DFT results

MACE-MPA-0+D3(BJ) (machine-learned potential) predicts that monoclinic BaH₄O₂Br₂ [C2/c] has a cell volume per atom of 16.1 Å³ per atom. LDA predicts that a (10-10) film of CaPtAl (about 12 Å thick (on the ordered crystal's own axes), with Zr for the outermost Ca) has an E_vac − E_F of 3.50 eV. r²SCAN predicts that the (110) orthorhombic KNaPdSe₂ surface [Cmc2₁] (film thickness 3.6 Å) has a calculated band gap E_g of 1.06 eV. r²SCAN predicts that the (001) monoclinic Pt₂Pd₅ surface [C2/m] (film thickness 12.2 Å) has a density of electronic states g(E) within roughly 0.2 eV on either side of the Fermi level of 1.810 states/eV per atom. GGA-PBEsol gives zinc replacing copper in orthorhombic Cu₂CdSnSe₂Te₂ [Fmm2] (1-in-8 replacement) a density of electronic states g(E) within roughly 0.4 eV on either side of the Fermi level of 0.215 states/eV per atom. HSE predicts that tetragonal Ba₂Sr₂P₂O [I4/mmm] has a cell volume per atom of 28.4 Å³ per atom. GGA-PBEsol gives monoclinic FePtCuNi₂ [Pm] a density of electronic states g(E) within roughly 0.4 eV on either side of the Fermi level of 1.165 states/eV per atom, a spin polarization ratio near the Fermi energy of -42.96 %, a maximum atom-resolved spin moment of 2.706 Bohr magnetons and an E_mix (ref. FePtNi₃ and FePtCu₃, both R3m) of 16.63 meV/atom. HSEsol predicts that an isolated sheet of trigonal PbZnSeTe [P3m1] (2-layer-thick film) has a calculated band gap E_g of 1.17 eV. GAM predicts that tetragonal RhCu₂In [I-4m2] has a density of electronic states g(E) within roughly 0.2 eV on either side of the Fermi level of 0.346 states/eV per atom and a mean Fermi velocity ⟨v_F⟩ of 7.393 10⁵ m/s. r²SCAN predicts that hexagonal TiCoSi [P-62m] has a lattice constant a of 5.975 Å, a lattice parameter c of 3.702 Å, a volumetric mass density of 5.869 g/cc, a mean NN distance of 2.399 Å and a mean interatomic distance between cobalt and its 12 nearest neighbouring atoms of 2.614 Å. GGA-PBEsol predicts that Pb substituting for Bi (site 2 of 4) in La4Ni3Bi8 [P-4m2] (1 in 16) has a substitution energy of 0.46 eV. GGA-PBEsol gives tetragonal Cs₂LiDyBr₆ [P4/mmm] a maximum atom-resolved spin moment of 4.801 Bohr magnetons. LDA predicts that the (110) monoclinic KLiZnTe₂ surface [C2/m] (film thickness 8.3 Å) (remark: doubtful: it includes the strain energy of another functional's geometry) has a surface energy γ of 0.58 J/m^2. GGA-PBEsol predicts that monoclinic Pt₂SnSb₃ [Pm] has an incompressibility of 112 GPa. PET-OMAD-S (machine-learned potential) predicts that rhombohedral Ir₄Bi₄TeS₃ [R3] has a Hill shear modulus of 69.89 GPa, a Young's modulus (Voigt–Reuss–Hill average) of 177.9 GPa, a maximum phonon frequency at Γ (simulation cell) of 314.3 1/cm, an E_mix (ref. IrBiTe and IrBiS, both P213) of 47.56 meV/atom, a Poisson's ratio (Hill) of 0.273 and a longitudinal sound velocity v_l (polycrystalline) of 4.237 km/s. r²SCAN+SOC gives the neutral yttrium self-interstitial in tetragonal Y₂PdAg [P4/mmm] (32-atom simulation cell, with respect to the elemental phases) (remark: doubtful: it includes the strain energy of another functional's geometry) a defect formation enthalpy ΔH_f of 3.58 eV. PET-MAD-S 1.6 (machine-learned potential) predicts that Cd3Hg2SeS4 [Imm2] has a cell volume per atom of 26.3 Å³ per atom. r²SCAN predicts that orthorhombic Co₁₀Ni₅Pt [Immm] has a mean interatomic distance between nickel and its 12 nearest neighbouring atoms of 2.494 Å. HSE predicts that the (110) tetragonal Ta₂NbMo₃ surface [P4/mmm] (film thickness 6.8 Å) has an E_vac − E_F of 4.73 eV. HSE predicts that the (001) surface of LiRuO3 [P21/m] (21.3 Å film) has a calculated band gap E_g of 0.00 eV. PET-OMAD-S (machine-learned potential) gives tetragonal Nb₂Mo₃ [P4/mmm] a cell volume per atom of 16.1 Å³ per atom. r²SCAN gives the neutral lead vacancy (site 4 of 6) in trigonal Pb₆SSe₂Te₃ [P3m1] (supercell size: 36 atoms) a calculated width of the largest electronic gap close to E_F of 0.833 eV and a calculated electronic gap between occupied and empty levels of 0.000 eV. HSE predicts that Rb substituting for Ba in BaAuGe [P63/mmc] (5.56% Rb) has a density of electronic states g(E) within roughly 0.4 eV on either side of the Fermi level of 0.591 states/eV per atom. HSE gives Ge substituting for Ga in Y5Ru2Ga [Fmmm] (1 in 4) a substitution energy of -0.53 eV.